Simulation summary

At the HSEsol level, cubic SiP$_{2}$O$_{7}$ (Pa$\bar{3}$, cubic) (remark: the highest of several) shows a zone-centre longitudinal optic mode frequency of 1379 cm⁻¹.